Task: estimate the harmonic transition-state theory on rev-vdW-DF2 result for the splitting of Ni acetylacetonate, Ni(acac)*, into Ni* and acac* on Ni/Si-terminated NiSi(111) (acac: acetylacetonate) (remark: this method missed its lab check on barriers; no saddle was found on the path).
Answer: log₁₀ of the forward rate constant kf (s⁻¹) at 200 °C 11.6, log₁₀ of the forward rate constant kf (s⁻¹) at 300 °C 11.9, log₁₀ of the forward rate constant kf (s⁻¹) at 400 °C 12.2 and 300 °C reverse rate constant per site at unit coverages, log10(k/s⁻¹) 9.5

Task: estimate the binary-encounter-Bethe (BEB) theory on G0W0 levels//ωB97X-D3(BJ) result for gaseous GeH3 (name: germyl radical) (remark: not checked against measurements).
Answer: electron-impact total ionization cross section (TICS) at 70 eV 5.14 Å², electron-impact total ionization cross section (TICS) at 100 eV 4.67 Å², electron-impact total ionization cross section (TICS) at 200 eV 3.36 Å², electron-impact total ionization cross section (TICS) at 500 eV 1.82 Å² and electron-impact total ionization cross section (TICS) at 1000 eV 1.07 Å²

Task: estimate the r²SCAN on HSE06 geometries result for a substitutional nickel dopant in cubic C (carbon) (space group Fd3̄m) (charge -2, spin 1, about C3v symmetry, nucleus: C with 4 C at 1.54 to 1.55 Å, 2.96 Å from the atom with the most spin, mean of 3 alike) (remark: in a test radical the isotropic part was over 25% off the all-electron value).
Answer: isotropic ¹³C hyperfine coupling constant 4.05 MHz and axial component b of the carbon-13 hyperfine tensor (A∥ = a + 2b) 0.42 MHz

Q: What does DFT (r2SCAN) give for Sn at the Σ3 (112)[1-10] symmetric tilt grain boundary in fcc Ir (substituting for Ir 3.7 Å from the boundary plane, one solute atom per 0.72 nm²) (remark: this method missed its lab check)?
A: The solute segregation energy, referenced to a substitutional site in bulk Ir (negative values favour segregation) is -0.08 eV.